DFT results

We ran DFT-r2SCAN on LiFeMo₂O₈ (P1̄, No. 2) and found that its net magnetization is 0.00 μB per atom. We ran DFT-PBEsol on YFe3GaBi (P-6m2) (remark: not the ground state) and found that its net magnetization is 0.90 μB per atom.